Simulation summary

orthorhombic Fe4Co (Fmmm), -1% uniaxial deformation along [010] by MACE-MPA-0 (machine-learned potential) -> E_strain 1.015 meV atom⁻¹, σ (uniaxial, tension positive) -2.760 GPa
rhombohedral ordered Cd0.5Zn0.5TiO3 (R3), +1% (0001) biaxial strain, out-of-plane dimension fixed by DFT (PBEsol) -> E_strain 2.826 meV atom⁻¹, mean in-plane normal stress in the tension-positive convention 4.579 GPa
orthorhombic AuTe2I (Pmma), ε_biax = +1.5% in the (010) plane by MACE-MPA-0 (machine-learned potential) -> E_strain 1.281 meV atom⁻¹, mean in-plane normal stress in the tension-positive convention 0.388 GPa
monoclinic VCrH (Cm), ε_biax = +1.5% in the (001) plane by PET-MAD-S 1.6 (machine-learned potential) -> E_strain 2.947 meV atom⁻¹, mean in-plane normal stress in the tension-positive convention 3.592 GPa
orthorhombic ordered Cd0.25Hg0.25Mg0.5Se (Pmm2), +3% shear, axes [010] and [100] by PET-OMAD-S (machine-learned potential) -> E_strain 0.622 meV atom⁻¹, shear stress component 0.240 GPa
InGa2AlP4 (Pm), +1.5% biaxial strain in the (010) plane, other dimensions held by CHGNet 0.3.0 (machine-learned potential) -> E_strain 4.489 meV atom⁻¹, mean in-plane normal stress in the tension-positive convention 2.123 GPa
Mo3InSe3 (P63/m), -1.5% uniaxial strain along [11-20] by DFT-LDA -> E_strain 0.605 meV atom⁻¹, σ (uniaxial, tension positive) -0.629 GPa
orthorhombic ordered Si0.5Ge0.25Sn0.25 (Pmm2), +3% (001) biaxial strain, out-of-plane dimension fixed by GFN1-xTB (tight binding) -> E_strain 21.48 meV atom⁻¹, mean in-plane normal stress in the tension-positive convention 4.294 GPa
hcp Ru (P63/mmc), +2.25% biaxial strain in the (10-10) plane by GFN1-xTB (tight binding) -> E_strain 20.69 meV atom⁻¹, mean in-plane normal stress in the tension-positive convention 9.504 GPa
monoclinic iodine pentoxide (P2_1/c), ε_biax = -1.5% in the (010) plane by DFT (PBEsol) -> E_strain 1.284 meV atom⁻¹, mean in-plane normal stress in the tension-positive convention -0.933 GPa
BaSrZrNbO6 (F-43m), +1.6% biaxial strain in the (110) plane, other dimensions held by PET-OMat-S (machine-learned potential) -> E_strain 7.934 meV atom⁻¹, mean in-plane normal stress in the tension-positive convention 5.291 GPa
SiO2 (P6222), +1% biaxial strain in the (0001) plane, other dimensions held by PET-OMat-S (machine-learned potential) -> E_strain 2.419 meV atom⁻¹, mean in-plane normal stress in the tension-positive convention 2.730 GPa
orthorhombic Ta3CN2 (Amm2), ε_biax = +1.5% in the (010) plane by DFT (PBE) -> E_strain 9.519 meV atom⁻¹, mean in-plane normal stress in the tension-positive convention 8.524 GPa
tetragonal NaMnSb (P4/nmm), -1% uniaxial deformation along [110] by CHGNet 0.3.0 (machine-learned potential) -> E_strain 0.278 meV atom⁻¹, σ (uniaxial, tension positive) -0.368 GPa
2H β-gallium selenide, +1.6% (0001) biaxial strain, out-of-plane dimension fixed by PET-OMat-S+D3(BJ) (machine-learned potential) -> E_strain 4.417 meV atom⁻¹, mean in-plane normal stress in the tension-positive convention 1.732 GPa
Zn3TlPAs2 (P-6m2), -0.5% biaxial strain in the (0001) plane by PET-OMat-S (machine-learned potential) -> E_strain 0.343 meV atom⁻¹, mean in-plane normal stress in the tension-positive convention -0.455 GPa
orthorhombic Co3Pd (Imm2), ε_biax = -3.6% in the (010) plane by PET-OMat-S (machine-learned potential) -> E_strain 34.68 meV atom⁻¹, mean in-plane normal stress in the tension-positive convention -11.88 GPa
Si11C (Cm), +1.5% shear strain between [010] and [001] by MEAM (force field) -> E_strain 0.705 meV atom⁻¹, shear stress component 0.816 GPa
orthorhombic BiNbTe4 (Imma), ε_biax = -1% in the (010) plane by PET-OMAD-S (machine-learned potential) -> E_strain 0.420 meV atom⁻¹, mean in-plane normal stress in the tension-positive convention -0.164 GPa
trigonal Al3As2Sb (P3m1), -0.75% uniaxial deformation along [0001] by DFT (PBEsol) -> E_strain 0.511 meV atom⁻¹, σ (uniaxial, tension positive) -0.839 GPa
MnCoNi2 (Pmm2), -4.5% biaxial strain in the (001) plane, other dimensions held by MEAM (force field) -> E_strain 64.37 meV atom⁻¹, mean in-plane normal stress in the tension-positive convention -22.75 GPa
Cd5ZnS3Se3 (P3m1), -1% biaxial strain in the (0001) plane by DFT-LDA -> E_strain 1.633 meV atom⁻¹, mean in-plane normal stress in the tension-positive convention -0.973 GPa
SrPbSn2O6 (Amm2), +1.5% uniaxial strain along [010] by MACE-MPA-0 (machine-learned potential) -> E_strain 1.614 meV atom⁻¹, σ (uniaxial, tension positive) 2.434 GPa
Hf2Ti3N5 (R-3m), +2% biaxial strain in the (0001) plane, other dimensions held by CHGNet 0.3.0 (machine-learned potential) -> E_strain 11.80 meV atom⁻¹, mean in-plane normal stress in the tension-positive convention 8.856 GPa
Na2Bi2S3Se (Imm2), -3.6% uniaxial strain along [010] by PET-OMat-S (machine-learned potential) -> E_strain 12.75 meV atom⁻¹, σ (uniaxial, tension positive) -4.850 GPa
fluorite-type nickel disilicide, +0.75% shear, axes [001] and [110] by GFN1-xTB (tight binding) -> E_strain 0.034 meV atom⁻¹, shear stress component 0.117 GPa
monoclinic La2Mn3Ir3Ge4 (P2/m), ε_biax = +0.75% in the (001) plane by MACE-MPA-0 (machine-learned potential) -> E_strain 1.088 meV atom⁻¹, mean in-plane normal stress in the tension-positive convention 1.298 GPa
monoclinic ordered Si0.5Sn0.5 (Cm), +4.5% shear, axes [100] and [010] by PET-OMAD-S (machine-learned potential) -> E_strain 4.690 meV atom⁻¹, shear stress component 1.230 GPa
orthorhombic ordered Sn0.2Si0.3Ge0.5 (Imm2), ε_biax = -2% in the (001) plane by PET-OMAD-S (machine-learned potential) -> E_strain 5.729 meV atom⁻¹, mean in-plane normal stress in the tension-positive convention -2.014 GPa
BaMn2As2 (I4/mmm), -1% biaxial strain in the (001) plane by CHGNet 0.3.0 (machine-learned potential) -> E_strain 0.493 meV atom⁻¹, mean in-plane normal stress in the tension-positive convention -0.345 GPa
orthorhombic ordered W0.25Mo0.75Te2 (Pmm2), ε_biax = -2% in the (010) plane by r2SCAN+rVV10 -> E_strain 10.56 meV atom⁻¹, mean in-plane normal stress in the tension-positive convention -3.342 GPa
orthorhombic boron nitride (Fmm2), ε_biax = -1.2% in the (010) plane by optB88-vdW -> E_strain 9.238 meV atom⁻¹, mean in-plane normal stress in the tension-positive convention -14.25 GPa